Q: What does r²SCAN+D3(BJ) give for a 2D sheet of Janus SnSSe (5L)?
A: The cleavage energy Ecl is 0.32 J/m^2.